According to r²SCAN+rVV10, Au3Sb2Sn2 (C2/m) has an orbital-resolved DOS at EF for Au 5d (eV⁻¹ per Au atom) of 0.097, an orbital-resolved DOS at EF for Sn 5s (eV⁻¹ per Sn atom) of 0.082, an orbital-resolved DOS at EF for Sn 5p (eV⁻¹ per Sn atom) of 0.44, an orbital-resolved DOS at EF for Sb 5s (eV⁻¹ per Sb atom) of 0.070 and an orbital-resolved DOS at EF for Sb 5p (eV⁻¹ per Sb atom) of 0.46.
According to r²SCAN+rVV10, Ge3SbTe6 (P21/m) has an orbital-resolved DOS at EF for Ge 4s (eV⁻¹ per Ge atom) of 0.12, an orbital-resolved DOS at EF for Ge 4p (eV⁻¹ per Ge atom) of 0.069, an orbital-resolved DOS at EF for Sb 5s (eV⁻¹ per Sb atom) of 0.011, an orbital-resolved DOS at EF for Sb 5p (eV⁻¹ per Sb atom) of 0.081, an orbital-resolved DOS at EF for Te 5s (eV⁻¹ per Te atom) of 0.009 and an orbital-resolved DOS at EF for Te 5p (eV⁻¹ per Te atom) of 0.27.